{"formula": "Ga dangling bond (backed by three N) with added Cl near the interface of SiO2 on the polar faces of GaN", "case": "d = 0.7 Å into GaN, interface 1: Ga-polar GaN(0001)/SiO2", "xc": "r2SCAN", "remark": "one site in one model; the site was built around H, so may be tight; a lower structure may be missing; the passivant also bonds to other atoms; not checked against measurements", "energy change upon passivation, with atoms supplied by or released as Cl2 molecules and the Fermi energy at the center of the GaN bandgap (negative when exothermic) [eV]": -1.38, "passivation reaction energy (negative if exothermic) from HCl, releasing 1/2 H2 (Fermi level at mid-gap of GaN) [eV]": -0.41}
{"formula": "Ge dangling bond (Ge_3≡Ge•) with added Cl near the HfO2/Ge(001) interface", "case": "0.6 Å from the bottom HfO2/Ge(001) interface (interface 2), on the Ge side", "xc": "HSE06", "remark": "one site in one model; the site was built around H, so may be tight; a lower structure may be missing; the passivant also bonds to other atoms; includes a wider rearrangement of the stack; not checked against measurements", "ΔE_pass (molecular Cl2 reference, EF at Ge midgap, negative if exothermic) [eV]": -1.89, "E(products) − E(reactants) for passivation by HCl yielding 1/2 H2, with εF at germanium midgap [eV]": -0.91}
{"formula": "Si dangling bond (backed by three O) with added Cl near the interface of nitrided SiO2 on Si(001)", "case": "5.9 Å from interface 1 on the amorphous SiO2 side", "xc": "r2SCAN", "remark": "one site in one model; the site was built around H, so may be tight; a lower structure may be missing; not checked against measurements", "ΔE_pass (molecular Cl2 reference, EF at Si midgap, negative if exothermic) [eV]": -2.54, "E(products) − E(reactants) for passivation by HCl yielding 1/2 H2, with εF at silicon midgap [eV]": -1.58}
{"formula": "an O vacancy with added Cl near the interface of amorphous Al2O3 on bixbyite In2O3(001)", "case": "0.1 Å into the amorphous Al2O3 from interface 1", "xc": "r2SCAN", "remark": "one site in one model; a nearby site is lower; a lower state of another sort isn't counted; a lower structure may be missing; not checked against measurements", "ΔE_rxn of passivation at EF = (Ec + Ev)/2 of bixbyite In2O3 (reference: Cl2 molecules, negative = exothermic) [eV]": 0.10, "passivation reaction energy (negative if exothermic) from HCl, releasing 1/2 H2 (Fermi level at mid-gap of bixbyite In2O3) [eV]": 1.07}
{"formula": "V_O with added Cl near the a-HfO2/a-In2O3 interface", "case": "2.0 Å from interface 1 on the amorphous HfO2 side", "xc": "HSE06", "remark": "one site in one model; a lower structure may be missing; includes a wider rearrangement of the stack; not checked against measurements", "passivation reaction energy referenced to Cl2 molecules, with the Fermi level at mid-gap of amorphous In2O3 (negative = exothermic) [eV]": -0.12, "ΔE_pass for HCl → passivated defect + 1/2 H2, EF at midgap of a-In2O3 (negative = exothermic) [eV]": 0.86}
{"formula": "a Si dangling bond (backed by two N and one O) with added Cl near the interface of Si4O5N2 on Si(001)", "case": "4.1 Å into the amorphous Si4O5N2 from interface 1", "xc": "r2SCAN", "remark": "one site in one model; the site was built around H, so may be tight; a lower structure may be missing; not checked against measurements", "ΔE_pass (molecular Cl2 reference, EF at Si midgap, negative if exothermic) [eV]": -1.19, "E(products) − E(reactants) for passivation by HCl yielding 1/2 H2, with εF at silicon midgap [eV]": -0.22}
{"formula": "V_O with added Cl near the a-SiO2/a-InGaZnO4 interface", "case": "0.8 Å from interface 1 on the amorphous InGaZnO4 side", "xc": "HISS", "remark": "one site in one model; a lower structure may be missing; not checked against measurements", "passivation reaction energy referenced to Cl2 molecules, with the Fermi level at mid-gap of amorphous InGaZnO4 (negative = exothermic) [eV]": -0.53, "ΔE_pass for HCl → passivated defect + 1/2 H2, EF at midgap of a-InGaZnO4 (negative = exothermic) [eV]": 0.49}
{"formula": "an O vacancy with added Cl near the interface of amorphous HfO2 on amorphous InGaZn4O7", "case": "0.2 Å into the amorphous HfO2 from interface 1", "xc": "r2SCAN", "remark": "one site in one model; the defect moves or rebonds away from this site; a lower structure may be missing; not checked against measurements", "passivation reaction energy referenced to Cl2 molecules, with the Fermi level at mid-gap of amorphous InGaZn4O7 (negative = exothermic) [eV]": 0.59, "ΔE_pass for HCl → passivated defect + 1/2 H2, EF at midgap of a-InGaZn4O7 (negative = exothermic) [eV]": 1.56}
{"formula": "an O vacancy with added Cl near the interface of amorphous Al2O3 on amorphous InGa3Zn2O8", "case": "0.7 Å into the amorphous Al2O3 from interface 1", "xc": "r2SCAN", "remark": "one site in one model; a lower structure may be missing; not checked against measurements", "passivation reaction energy referenced to Cl2 molecules, with the Fermi level at mid-gap of amorphous InGa3Zn2O8 (negative = exothermic) [eV]": -0.36, "ΔE_pass for HCl → passivated defect + 1/2 H2, EF at midgap of a-InGa3Zn2O8 (negative = exothermic) [eV]": 0.61}
{"formula": "In dangling bond (backed by two As and one O) with added Cl near the interface of HfO2 on In-terminated InAs(001)", "case": "interface 1 (cation-terminated upper (001) face of InAs under HfO2), 0.2 Å into InAs", "xc": "HISS", "remark": "one site in one model; the site was built around H, so may be tight; a lower structure may be missing; the passivant also bonds to other atoms; not checked against measurements", "energy change upon passivation, with atoms supplied by or released as Cl2 molecules and the Fermi energy at the center of the InAs bandgap (negative when exothermic) [eV]": -1.31, "passivation reaction energy (negative if exothermic) from HCl, releasing 1/2 H2 (Fermi level at mid-gap of InAs) [eV]": -0.29}
{"formula": "an O vacancy with added Cl near the interface of amorphous Al2O3 on amorphous InGaZnO4", "case": "0.6 Å into the amorphous Al2O3 from interface 1", "xc": "r2SCAN", "remark": "one site in one model; a lower structure may be missing; not checked against measurements", "passivation reaction energy referenced to Cl2 molecules, with the Fermi level at mid-gap of amorphous InGaZnO4 (negative = exothermic) [eV]": 0.13, "ΔE_pass for HCl → passivated defect + 1/2 H2, EF at midgap of a-InGaZnO4 (negative = exothermic) [eV]": 1.10}
{"formula": "near-interfacial Si DB (three back bonds to C) with added Cl in a stack of SiO2 on {0001}-oriented 4H-SiC", "case": "0.8 Å deep in 4H-SiC, interface 1, Si-face (0001) 4H-SiC/SiO2", "xc": "HISS", "remark": "one site in one model; the site was built around H, so may be tight; a lower structure may be missing; not checked against measurements", "passivation reaction energy referenced to Cl2 molecules, with the Fermi level at midgap of 4H-SiC (negative = exothermic) [eV]": -1.56, "passivation reaction energy (negative if exothermic) from HCl, releasing 1/2 H2 (Fermi level at mid-gap of 4H-SiC) [eV]": -0.54}
{"formula": "Si dangling bond (Si_3≡Si•) with added Cl near the Al2O3/Si(001) interface", "case": "depth 0.9 Å in the Si, upper (001) face against Al2O3, interface 1", "xc": "HSE06", "remark": "one site in one model; the site was built around H, so may be tight; a lower structure may be missing; the passivant also bonds to other atoms; not checked against measurements", "ΔE_pass (molecular Cl2 reference, EF at Si midgap, negative if exothermic) [eV]": -1.22, "E(products) − E(reactants) for passivation by HCl yielding 1/2 H2, with εF at silicon midgap [eV]": -0.24}
{"formula": "Ga dangling bond (backed by two As and one O) with added Cl near the interface of Al2O3 on Ga-terminated GaAs(001)", "case": "in GaAs, 0.5 Å from the lower cation-terminated GaAs(001)/Al2O3 interface (no. 2)", "xc": "HSE06", "remark": "one site in one model; the site was built around H, so may be tight; a lower structure may be missing; not checked against measurements", "energy change upon passivation, with atoms supplied by or released as Cl2 molecules and the Fermi energy at the center of the GaAs bandgap (negative when exothermic) [eV]": -2.09, "passivation reaction energy (negative if exothermic) from HCl, releasing 1/2 H2 (Fermi level at mid-gap of GaAs) [eV]": -1.11}